Computed values

PET-OMat-S (machine-learned potential) predicts that cubic DyZn [Pm-3m] (remark: without LO-TO splitting) has an ω<sub>max</sub>(Γ) of 124 1/cm.